## LuPo (Fm-3m)
r2SCAN+rVV10 results
real part of the relative permittivity at 633 nm: -4.0
imaginary part of the relative permittivity at 633 nm: 6.8

## RbAcTiSe4 (P21/m)
r2SCAN+rVV10 results
mean atoms-in-molecules (AIM) basin volume for Rb: 29.1 Å³
mean atoms-in-molecules (AIM) basin volume for Ac: 25.8 Å³
mean atoms-in-molecules (AIM) basin volume for Ti: 10.7 Å³
mean atoms-in-molecules (AIM) basin volume for Se: 39.4 Å³

## Ag3PtCl8 (C222)
r2SCAN+rVV10 results
⟨q_Bader⟩(Ag): 0.71 e
⟨q_Bader⟩(Pt): 1.08 e
⟨q_Bader⟩(Cl): -0.40 e

## Sc4BSe3 (Cmmm)
r2SCAN results
ε2 at 3 eV excluding the intraband (Drude) term: 6.2
ε2 at 5 eV excluding the intraband (Drude) term: 9.0

## K2Cu5Te5 (Cmcm)
r2SCAN+rVV10 results
shortest Cu–Te distance: 2.54 Å
shortest K–Te distance: 3.55 Å

## CaDyCuSe3 (Cmcm)
r2SCAN results
conduction-band effective mass along a: 0.35 mₑ
conduction-band effective mass along c: 1.1 mₑ
effective mass of electrons along the crystallographic b axis: 1.4 mₑ

## SrGdCuTe2S (Cmcm)
r2SCAN+rVV10 shifted to the HSE06 gap results
calculated absorption onset energy minus bandgap: 0.59 eV
photon energy hν at the 10 per micron onset of direct absorption: 2.69 eV
direct contribution to the absorption coefficient at 589 nm: 3.3 per μm
photovoltaic efficiency limit of a 0.5 μm film from direct optical transitions: 16.4 %

## BaCa3Mg2 (P4/mmm)
r2SCAN results
magnetization M: 0.00 μB per atom